DFT results

Crystal, Symmetry, Case, Method, Remark, Result
zeta-Nb2O5, -, boron atom occupying a niobium lattice site, DFT (r2SCAN), this charge state isn't settled, boron Bader net charge at a total defect charge of +4 2.44 e
reaction N2H4* → 2 NH2* on Ru(10-15) precovered with 1.2 chd per nm², -, "1.69 nm² cell, chd: 1,3-cyclohexadiene", r²SCAN+rVV10//rev-vdW-DF2, the same calculation in rev-vdW-DF2 missed its lab check on clean surfaces' barriers; any barrier to entering the layer is left out, ETS − E(gas-phase reactant) -1.47 eV
RhAl, "Pm-3m, No. 221", copper atom occupying an aluminum lattice site, DFT (r2SCAN), not checked against measurements, dissolution energy of Cu with elemental bulk Cu and Al as reference states 1.45 eV
bare Mo(110), -, "ordered monolayer of the carboxylic acid C12H25NO2 (R-COOH → RCOO* + ½ H2, R = 11-aminoundecyl)", rev-vdW-DF2, "not checked against measurements; a small difference, which magnifies errors; at one density or more, a carboxylate has bent over, and binds through its carbon too", differential reaction energy per molecule from 3.58 to 4.09 molecules/nm² (negative = favorable) -2.6 eV; differential reaction energy per molecule from 4.09 to 4.77 molecules/nm² (negative = favorable) -3.4 eV
Ta(110) (clean surface), -, "ordered monolayer of the amine C10H6F17N (R-NH2 → RNH2*, R = 1H,1H,2H,2H-perfluorodecyl), areal density 3.72 nm⁻², 2-molecule supercell", rev-vdW-DF2, this kind of calculation missed its lab check; such tilts were far too large, average tail tilt angle from the surface normal 20.5 degrees
alpha-GaN, -, "boron atom occupying a gallium lattice site neighboring a beryllium atom occupying a gallium lattice site, charge 0, spin 1/2, about Cs symmetry, nucleus: Ga with 4 N at 1.94 to 1.98 Å, 4.02 Å from the atom with the most spin, mean of 2 alike", r²SCAN on HSE06 geometries, the isotropic part lacks core polarization; in a test radical the isotropic part was over 25% off the all-electron value, A_iso(⁶⁹Ga) 1.93 MHz; Ga-69 dipolar hyperfine constant A_dip (A∥ = A_iso + 2A_dip) 2.85 MHz
atomistic model 4 of SiO2 on the (001) surface of silicon, -, "Si dangling bond (backed by three O) with added F (charge 0; 4.0 Å into the amorphous SiO2 from the interface; nearest its centre are F at 0.8 Å, Si at 0.8 Å and O at 2.0 Å) in a stack", PBEsol on HSE06 geometries, atoms' shifts narrowly missed their lab check; one small model of the interface, defect-induced initial-state Si 2p CLS of a single atom at 0.8 Å from the centre of the defect 0.66 eV; defect-induced O 1s BE shift without final-state effects (mean of 3 atoms 2.0 Å from the defect center) 0.16 eV; defect-induced initial-state O 1s CLS of a single atom at 3.0 Å from the centre of the defect -0.03 eV; defect-induced initial-state Si 2p CLS of a single atom at 3.1 Å from the centre of the defect 0.07 eV; defect-induced initial-state Si 2p CLS of a single atom at 3.5 Å from the centre of the defect 0.08 eV; defect-induced initial-state Si 2p CLS of a single atom at 3.6 Å from the centre of the defect 0.08 eV
"hydroxylated HfO2(001) of the monoclinic phase, with 7.6 bridging OH groups per nm²", -, "reaction O-H* + (O)2Zr(NMe2)2* → (O)3Zr(NMe2)* + HNMe2 (later ligand exchange; following O-H* + Zr(NMe2)4 → O-Zr(NMe2)3* + HNMe2 and then O-H* + O-Zr(NMe2)3* → (O)2Zr(NMe2)2* + HNMe2; the grafted Zr is bonded to three O of the surface), simulation cell of area 1.06 nm²", r²SCAN+rVV10, -, ε_HOMO of the starting slab relative to the vacuum level -5.07 eV; E_LUMO − E_vac of the slab before reaction -1.59 eV; out-of-plane dipole moment change per cell from the starting surface to the transition state (outward positive) -0.40 e Å
"(OH + H)/GaAs(110) at full coverage (one OH atop each surface Ga, one H atop each surface As)", -, "band of the antisymmetric C-H stretch of CH3 bonded to Si (6 modes per cell) at the reacting site after the step O-H* + SiMe3(NMe2) → O-SiMe3* + HNMe2, simulation cell of 1.4 nm²", DFT-PBEsol, the product may have lower forms, mean harmonic wavenumber weighted by IR intensity 3027 1/cm
a-In-Zn-O (cation ratio In:Zn = 1:3), -, "In atom (with a share of the trapped electrons; neighbours O at 2.19, 2.23, 2.28, 2.35 and 2.39 Å; nearest metal Zn at 2.67 Å; 1.93 Å from the defect) at an O vacancy holding one H (charge -1; as H on metal; the missing O was bonded to 2 In and 2 Zn; nearest metals Zn at 1.9 Å, In at 1.9 Å, Zn at 2.1 Å, In at 2.4 Å and Zn at 2.7 Å)", DFT (r2SCAN), "a learned potential made the glass; it may ionize in a larger cell; metals trap two of the electrons, and in HSE06 such forms are almost never as stable as charge +1", s-electron gain inside the atomic sphere vs. the same atom with no defect 0.12
polar orthorhombic HfO2 with Ti substituting for 6.25% of the cations, -, "(111) film, -2% biaxial strain, Hf30Ti2O64 SQS cell, homogeneous polarization switching via Pbcm with O crossing the cation planes", DFT (r2SCAN), the same calculation in r2SCAN+rVV10 missed its lab check; real films switch at far lower fields, "forward intrinsic coercive field (maximum-slope estimate from the switching path) 17.7 MV/cm; theoretical intrinsic coercivity from the steepest slope of the polarization-reversal path, backward 17.1 MV/cm"
Ge-Ge bond scission of the Ge model cluster Ge(GeH3)2(OH)-GeH3 by H3O⁺-mediated acid hydrolysis in water, -, "3 more waters included explicitly, 1 mol dm⁻³ etchant, proceeds directly with no adduct", ωB97M-V/C-PCM//B3LYP-D4, "this method missed its lab check; probably too high, as the hydronium must stay beside the bond; ωB97M-V's barriers for Ge and SiGe are far above those from measured etch rates", ΔG‡ at 25 °C (maximum rise in G from the reactants or any prior minimum) 184.7 kJ mol⁻¹; log10 of the reaction rate per bond in 1/s from the Eyring equation at 25 °C with 1 M etchant -19.6